Crystal & System & Functional & Remark & net Bader charge of the arsenic atom under attack [e] & net Bader charge on the departing Se [e] \\
\hline
amorphous-phase As$_2$Se$_3$ & reaction As-Se + H2 → As-H + H-Se of one molecule with one As-Se bond, at one 2.46 Å bond picked as typical, with the attacked As bonded to 3 Se, and the leaving Se to 1 Se and 1 As at an angle of 108° to the bond, before the molecule comes & r2SCAN+rVV10 & a learned potential made the glass & 0.55 & -0.17 \\